CsIrF6 (P-1); r2SCAN meta-GGA; volume per atom 17.7 Å³ per atom
monoclinic Al2 Au1 Pd8 (C2/m, monoclinic); r2SCAN meta-GGA; Pd 4d projected DOS at the Fermi level (states/eV per Pd atom) 0.38; Au 5d projected DOS at the Fermi level (states/eV per Au atom) 0.14; Al 3p projected DOS at the Fermi level (states/eV per Al atom) 0.27
orthorhombic Co1 Ni2 Zn1 (Pmmm, orthorhombic); r2SCAN meta-GGA; unscreened intraband plasma energy 6.06 eV; minimum principal-axis bare plasma energy ħω_p,min 5.46 eV; energy of the lowest plasmon mode 11.90 eV; plasmonic FOM (−Re ε/Im ε) at 633 nm 0.66; percentage of solar radiation absorbed by an opaque slab 31 %; visible transmittance T<sub>vis</sub> at a film thickness of 10 nm 25 %
monoclinic K2 Np1 Rb1 S4 (P2/m, monoclinic); r2SCAN+rVV10; net magnetization 0.00 Bohr magnetons per atom
ZnCoSi2O6 (Pbca); r2SCAN+U; c-axis hole effective mass 16 m_0; m*<sub>h</sub>,a 23 m_0
Ca5TiSn4(BO3)10 (P-1), 119Sn Mössbauer spectrum; r2SCAN meta-GGA; mean isomer shift δ with respect to CaSnO<sub>3</sub> or SnO<sub>2</sub> -0.03 mm/s
monoclinic C<sub>10</sub>H<sub>20</sub>N<sub>2</sub>O<sub>8</sub> (Pc, monoclinic); r2SCAN+rVV10; mean atoms-in-molecules (AIM) basin volume for C 6.8 Å³; mean atoms-in-molecules (AIM) basin volume for H 4.3 Å³; mean atoms-in-molecules (AIM) basin volume for O 16.9 Å³; mean atoms-in-molecules (AIM) basin volume for N 10.6 Å³
triclinic Cu2 O4 Zn1 (P-1, triclinic); r2SCAN shifted to the HSE06 gap; computed blueshift of the absorption onset from the bandgap 0.25 eV; E<sub>onset</sub> (direct absorption, α = 10/μm) 2.41 eV; direct absorption coefficient at 589 nm 2.8 per μm; ideal solar cell efficiency for a 0.5 μm thick absorber with direct absorption only 19.3 %
monoclinic Al1 Cr1 In2 Te6 (C2/c, monoclinic); HSE06 hybrid DFT; computed E<sub>g</sub> 0.62 eV
Sc4Ag2InGa (R-3m); r2SCAN meta-GGA; plasma frequency 3.12 eV; root mean square (RMS) electron velocity on the Fermi surface 3.64 ×10⁵ m/s; resistivity–mean free path product (ρλ) 19.1 ×10⁻¹⁶ Ω m²; minimum plasma frequency 3.10 eV; ħω_p (max) 3.15 eV; figure of merit ρλ along the optimal transport axis 18.9 ×10⁻¹⁶ Ω m²
tetragonal Au2 Ga1 Y1 Zn1 (I-4m2, tetragonal); r2SCAN meta-GGA; enthalpy of formation -0.62 eV/atom
tetragonal Ag2 Ca1 F8 Zr1 (I-4, tetragonal); r2SCAN with spin–orbit coupling; valence-band spin splitting 0.00 meV; conduction band spin-splitting energy 0.00 meV